Simulation summary

## Pd3PtSiGe3 (Pm), +1% biaxial strain parallel to (001)
MS2 results
density of states within about 0.2 eV of the Fermi level: 0.255 states/eV per atom

## AlB3N4 (Imm2)
r2SCAN+D3(BJ) results
formation energy: -1.05 eV per atom

## wurtzite MgS (P63mc)
DFT (PBEsol) results
shear modulus (Hill average): 16.85 GPa
Young's modulus (Hill average): 45.90 GPa
elastic constant C11: 81.03 GPa
elastic constant C12: 48.01 GPa
elastic constant C13: 43.43 GPa

## γ-TiCu (P4/nmm), -3% uniaxial strain along [001]
LDA (VWN) results
density of states within about 0.2 eV of the Fermi level: 0.606 states/eV per atom
mean Fermi velocity: 3.624 10⁵ m/s

## MgLiCl2 (P4/mmm), under 10 GPa pressure
WC results
density of states within about 0.2 eV of the Fermi level: 0.429 states/eV per atom
mean Fermi velocity: 4.236 10⁵ m/s

## Pt2Co3Si10 (I4/mmm), -1.5% biaxial strain parallel to (100)
DFT-LDA results
density of states within about 0.4 eV of the Fermi level: 0.231 states/eV per atom

## SnGeSSe (Pm)
DFT-LDA results
volume: 22.4 Å³ per atom

## Hf3SrBa2O9 (P4/mmm)
SevenNet-0 (machine-learned potential) results
formation energy: -3.41 eV per atom